First-principles data

r2SCAN+U with the gap of HSE06, with independent particles predicts that ferropseudobrookite (FeTi₂O₅) has an imaginary part of the film's refractive index at 193 nm of 1.12 and a n_film(193 nm) of 2.18.
r2SCAN, with independent particles gives HfCu₂Al₅ [I4/mmm] an imaginary part of the film's refractive index at 193 nm of 2.42, a n_film(193 nm) of 0.90 and a thickness giving an optical density (OD) of 3 at a wavelength of 193 nm of 47 nm.
r2SCAN, with independent particles predicts that fcc Co has an imaginary part of the film's refractive index at 193 nm of 1.54 and a n_film(193 nm) of 1.32.
r2SCAN, with independent particles gives Mn₆Ru₂H [I4/mmm] an imaginary part of the film's refractive index at 193 nm of 1.93 and a n_film(193 nm) of 0.96.
r2SCAN+rVV10 with the gap of HSE06, with independent particles predicts that In₂AlAs₃ [Imm2] has an imaginary part of the film's refractive index at 193 nm of 2.70 and a n_film(193 nm) of 1.52.
r2SCAN+rVV10 with the gap of HSE06, with independent particles predicts that NaErTe₂ [R3̄m] has an imaginary part of the film's refractive index at 193 nm of 2.01 and a n_film(193 nm) of 2.18.
r2SCAN, with independent particles gives MgZr₂N₃ [Pnma] an imaginary part of the film's refractive index at 193 nm of 1.48, a n_film(193 nm) of 2.42 and a thickness giving an optical density (OD) of 3 at a wavelength of 193 nm of 70 nm.
r2SCAN, with independent particles predicts that GdIrGe₂ [Immm] has an imaginary part of the film's refractive index at 193 nm of 2.27, a n_film(193 nm) of 1.89 and a thickness giving an optical density (OD) of 3 at a wavelength of 193 nm of 47 nm.
r2SCAN, with independent particles gives YIrGe₂ [Immm] an imaginary part of the film's refractive index at 193 nm of 2.29, a n_film(193 nm) of 1.92 and a thickness giving an optical density (OD) of 3 at a wavelength of 193 nm of 46 nm.
r2SCAN, with independent particles gives Sr₄Ag₃Zn [Pmm2] an imaginary part of the film's refractive index at 193 nm of 1.16, a n_film(193 nm) of 1.05 and a thickness giving an optical density (OD) of 3 at a wavelength of 193 nm of 96 nm.
r2SCAN, with independent particles predicts that ScZr3O [Pm-3m] has an imaginary part of the film's refractive index at 193 nm of 1.68, a n_film(193 nm) of 0.97 and a thickness giving an optical density (OD) of 3 at a wavelength of 193 nm of 67 nm.
r2SCAN+U, with independent particles predicts that cubic SrVO3 [Pm-3m] has an imaginary part of the film's refractive index at 193 nm of 0.80 and a n_film(193 nm) of 1.77.
r2SCAN with the gap of HSE06, with independent particles gives orthorhombic CaZrO₃ an imaginary part of the film's refractive index at 193 nm of 0.46 and a n_film(193 nm) of 2.84.
r2SCAN+D4 with the gap of HSE06, with independent particles predicts that As [P6₃/mmc] has an imaginary part of the film's refractive index at 193 nm of 2.27 and a n_film(193 nm) of 2.09.
r2SCAN+rVV10, with independent particles predicts that In₅Bi₃ [I4/mcm] has an imaginary part of the film's refractive index at 193 nm of 1.90 and a n_film(193 nm) of 0.39.
r2SCAN with the gap of HSE06, with independent particles gives CaVO2 [R-3m] an imaginary part of the film's refractive index at 193 nm of 0.31 and a n_film(193 nm) of 1.88.
r2SCAN+rVV10, with independent particles gives NaCl-type InTe an imaginary part of the film's refractive index at 193 nm of 1.58 and a n_film(193 nm) of 1.31.
r2SCAN, with independent particles predicts that CuHg₂Se₃ [Cc] has an imaginary part of the film's refractive index at 193 nm of 1.43 and a n_film(193 nm) of 1.97.
r2SCAN with the gap of HSE06, with independent particles predicts that rhombohedral Bi₂Te₃ has an imaginary part of the film's refractive index at 193 nm of 0.97 and a n_film(193 nm) of 1.12.
r2SCAN, with independent particles predicts that Fe₆CoSi [R3̄m] has an imaginary part of the film's refractive index at 193 nm of 1.74 and a n_film(193 nm) of 1.51.
r2SCAN, with independent particles gives Fe₂Pd₅ [I4/mmm] an imaginary part of the film's refractive index at 193 nm of 1.65, a n_film(193 nm) of 1.01 and a thickness giving an optical density (OD) of 3 at a wavelength of 193 nm of 69 nm.
r2SCAN, with independent particles gives Hf₄NiAs [I422] an imaginary part of the film's refractive index at 193 nm of 2.03, a n_film(193 nm) of 2.10 and a thickness giving an optical density (OD) of 3 at a wavelength of 193 nm of 52 nm.
r2SCAN, with independent particles gives Y₆Ir₂O [P2₁/c] an imaginary part of the film's refractive index at 193 nm of 1.64, a n_film(193 nm) of 1.42 and a thickness giving an optical density (OD) of 3 at a wavelength of 193 nm of 67 nm.
r2SCAN, with independent particles gives Hf₂Ni₂Si₃ [C2/m] an imaginary part of the film's refractive index at 193 nm of 2.45, a n_film(193 nm) of 1.90 and a thickness giving an optical density (OD) of 3 at a wavelength of 193 nm of 43 nm.